DFT results

[DFT-r2SCAN] Ba5Sr4Ca4 [P-1], neutral vacancy on the barium sublattice (site 1 of 3), 26-atom cell, μ_i = μ_i(pure element): defect formation energy = 1.0 eV
[DFT-HSE06] beta-Ge3N4(0001) surface, 7.7-Å-thick slab: computed minimum direct energy gap = 2.228 eV
[rVV10] ordered PdSe0.5S1.5 [Pc] (remark: without LO-TO splitting): top zone-centre optical mode = 407 cm-1
[DFT-r2SCAN] MgLaNiAl [Cmc21], (110) surface, 4.0 Å film: surface energy γ = 1.1 J/m^2
[DFT-HSE06] Hf3SiC [Cmcm]: computed E_g = 0.0 eV
[PBEsol+DMFT] DyFe4Si2 [P42/mnm], (100) surface, 10.4 Å film: long-time d-shell moment in the paramagnet (maximum over sites) = 1.712 Bohr magnetons, instantaneous d-shell moment (maximum over sites) = 2.302 Bohr magnetons
[DFT-HSE06] Zr5TiZn6 [Cmmm]: DOS within ~0.4 eV of E_F = 0.325 states/eV per atom
[MACE-MPA-0 (machine-learned potential)] CuO2Br [R-3m], (11-20) surface, 9.4 Å film: surface energy γ = 0.2 J/m^2
[DFT-PBEsol] Sn2BiSbSeS4 [Cm]: enthalpy of formation = -0.4 eV per atom
[PET-OMAD-S+D3(BJ) (machine-learned potential)] KNa2Ag3P2 [R-3m], neutral interstitial hydrogen atom, 32-atom cell, μ_i = μ_i(pure element): defect formation energy = 0.4 eV
[DFT-r2SCAN] ZnO(110) surface [I4cm], 13.5-Å-thick slab: EA = 4.4 eV; vs experiment: ZnO (wurtzite, P63mc): electron affinity 4.35 eV
[DFT-HSE06] Y10Sn3As3 [P-62m], neutral Sn-on-As antisite, 32-atom cell, from the pure elements (remark: doubtful: it includes the strain energy of another functional's geometry): defect formation energy = 0.8 eV
[MS-PBEl] Be12Nb [I4/mmm], neutral vacancy on the niobium sublattice, 52-atom simulation cell: DOS within ~0.4 eV of E_F = 0.184 states/eV per atom
[DFT (LDA)] AlB2-type MgB2 [P6/mmm], (10-11) surface, 10.6 Å film (remark: doubtful: it includes the strain energy of another functional's geometry): surface energy γ = 2.3 J/m^2
[r2SCAN+rVV10] Li2Tl [Cmcm], indium substituting for thallium, 1 out of 12: substitution energy = -0.2 eV
[DFT-PBEsol] SrMg3Cu(001) surface [P21/m], 13.7-Å-thick slab: work function Φ = 3.7 eV